formula & system & method & remark & result \\
\hline
H₂O₂ adsorbed on the clean MgO(100) surface & non-dissociative adsorption, θ = 0.71 nm⁻² & ωB97M-V//r²SCAN+rVV10 & - & E_ads (negative for stable adsorption) -0.89 eV \\
HNEt2 adsorbed on hydroxylated α-Al2O3(0001), with 15.3 bridging OH per nm² & non-dissociative adsorption, θ = 0.73 nm⁻² & rev-vdW-DF2//r²SCAN+rVV10 & not checked against measurements & E_ads (negative for stable adsorption) -0.66 eV \\
CHF₃ on Si(100)-(2×1) with each dimer atom capped by a single F & non-dissociative adsorption, θ = 0.85 nm⁻² & r²SCAN+rVV10 & not checked against measurements & E_ads (negative for stable adsorption) -0.35 eV \\
Zr(NEtMe)4 adsorbed on a free monolayer of MoS2 & non-dissociative adsorption, θ = 0.72 nm⁻² & ωB97M-V//r²SCAN+rVV10 & not checked against measurements & E_ads (negative for stable adsorption) -1.10 eV \\
MeSH adsorbed on α-quartz SiO2(0001) with 9.7 geminal silanols per nm² & non-dissociative adsorption, θ = 0.70 nm⁻² & r²SCAN+rVV10 & this method missed its lab check & E_ads (negative for stable adsorption) -0.38 eV \\
Si(nPr)(OMe)3 adsorbed on bare Mo(110) & non-dissociative adsorption, θ = 0.65 nm⁻² & r²SCAN+rVV10 & this method missed its lab check; at best metastable, as a reacted form is lower in r2SCAN+rVV10 & E_ads (negative for stable adsorption) -1.94 eV \\
silylating agent trimethylchlorosilane adsorbed on unpassivated nickel (111) & non-dissociative adsorption, θ = 1.20 nm⁻² & vdW-DF2 & the same calculation in r2SCAN+rVV10 missed its lab check & E_ads (negative for stable adsorption) -0.43 eV \\
MeOH adsorbed on fluorinated bixbyite In2O3(111), with 3.4 bridging F per nm² & non-dissociative adsorption, θ = 0.56 nm⁻² & HSE06-D3//r²SCAN+rVV10 & not checked against measurements & E_ads (negative for stable adsorption) -1.27 eV \\
MeNH2 adsorbed on bare monoclinic ZrO2(-111) & non-dissociative adsorption, θ = 0.75 nm⁻² & ωB97M-V//r²SCAN+rVV10 & - & E_ads (negative for stable adsorption) -1.53 eV \\
clean anatase TiO₂(101) with adsorbed BH₃ & non-dissociative adsorption, θ = 0.86 nm⁻² & r²SCAN+rVV10 & not checked against measurements; counts from the monomer, though the vapour can be largely dimers & E_ads (negative for stable adsorption) -1.58 eV \\
HNEtMe adsorbed on Ru(0001), with a full layer of H in fcc hollows & coverage 0.99 per nm², intact & r²SCAN+rVV10 & not checked against measurements & E_ads (negative for stable adsorption) -0.65 eV \\
CH3CHCH2 adsorbed on Ru/Si-terminated CsCl-type RuSi(110) & - & optB88-vdW//rev-vdW-DF2 & the same calculation in rev-vdW-DF2 missed its lab check & adsorption energy (negative values indicate binding) -0.89 eV; formation energy (reference species: CH₄(g), H₂(g)) 1.91 eV \\
acetylacetone (enol) adsorbed on GaN(0001), with NH2 on three in four of the top Ga atoms and NH3 on the rest & non-dissociative adsorption, θ = 0.95 nm⁻² & r²SCAN+rVV10 & not checked against measurements; the slab has an unscreened polarization field & E_ads (negative for stable adsorption) -0.64 eV \\
atomic F adsorbed on AlN(10-10), with one F on each top Al and one H on each top N & coverage of 1.08 nm⁻² & ωB97M-V//r²SCAN+rVV10 & not checked against measurements; a bond of the surface opens & E_ads (negative for stable adsorption) -1.59 eV; adsorption energy per half F₂ molecule consumed, free F₂ as reference -0.77 eV \\
butanal adsorbed on TiN(111), with a full layer of O in the places of the next N & non-dissociative adsorption, θ = 1.08 nm⁻² & rev-vdW-DF2 & not checked against measurements; an idealized termination; a bond of the surface opens & E_ads (negative for stable adsorption) -0.71 eV \\
BuSH adsorbed on W(110), with half a layer of O in threefold hollows (2×1) & non-dissociative adsorption, θ = 0.88 nm⁻² & r²SCAN+rVV10 & not checked against measurements; at best metastable, as a reacted form is lower in r2SCAN+rVV10 & E_ads (negative for stable adsorption) -1.42 eV \\
PF₃ adsorbed on the Rh(111) surface with 3.0 preadsorbed PF₃ per nm² & surface cell area 1.01 nm² & rev-vdW-DF2 & this method missed its lab check on clean surfaces & adsorption energy (negative values indicate binding) -1.91 eV; adsorption energy relative to that on the clean surface (positive = destabilized) -0.10 eV \\
I2* on γ-TiAl(110) with Al termination & - & r²SCAN+rVV10//rev-vdW-DF2 & the same calculation in rev-vdW-DF2 missed its lab check; the slab's lower magnetic state isn't used & adsorption energy (negative values indicate binding) -1.33 eV; formation energy (reference species: HI(g), H₂(g)) -1.23 eV \\
Si₂Cl₆ adsorbed on a clean amorphous InGaZnO₄ surface & non-dissociative adsorption, θ = 0.86 nm⁻² & HSE06-D3//r²SCAN+rVV10 & not checked against measurements; one small patch, and a learned potential made the glass; at best metastable, as a reacted form is lower in r2SCAN+rVV10 & E_ads (negative for stable adsorption) -2.12 eV \\
AlMe3 adsorbed on fluorinated β-Ga2O3(010), with 2.9 terminal F and 8.7 bridging F per nm² & non-dissociative adsorption, θ = 0.73 nm⁻² & ωB97M-V//r²SCAN+rVV10 & not checked against measurements; partly dissociated, with a bond stretched by over 18%; counts from the monomer, though the vapour can be largely dimers; the surface is metastable, as it has a lower form; at best metastable, as a reacted form is lower in r2SCAN+rVV10 & E_ads (negative for stable adsorption) -2.11 eV \\
NH/fluorinated m-HfO₂(1̄11) (18.3 F nm⁻²) & non-dissociative adsorption, θ = 0.76 nm⁻² & RPBE-D3//r²SCAN+rVV10 & not checked against measurements; the surface is metastable, as it has a lower form; a bond of the surface opens & E_ads (negative for stable adsorption) -1.92 eV \\
AlH(CH3)2 adsorbed on Al-terminated θ-CuAl2(001) precovered with 15.7 Al per nm² & surface cell area 1.46 nm² & RPBE//rev-vdW-DF2 & the same calculation in rev-vdW-DF2 missed its lab check on clean surfaces & adsorption energy (negative values indicate binding) -0.70 eV; adsorption energy relative to that on the clean surface (positive = destabilized) 0.27 eV \\
XeF₂ on 2×1-reconstructed Si₀.₅Ge₀.₅(100) with both atoms of each dimer capped by one H & non-dissociative adsorption, θ = 0.82 nm⁻² & rev-vdW-DF2//r²SCAN+rVV10 & not checked against measurements; one random arrangement of the alloy; at best metastable, as a reacted form is lower in r2SCAN+rVV10 & E_ads (negative for stable adsorption) -0.29 eV \\
Al(C₂H₅)₃ adsorbed on the Al/Ni-terminated NiAl(110) surface & - & optB88-vdW//rev-vdW-DF2 & the same calculation in rev-vdW-DF2 missed its lab check & adsorption energy (negative values indicate binding) -1.25 eV; formation energy, ΔE_form, using solid Al, CH₄ gas and H₂ gas as references 2.95 eV \\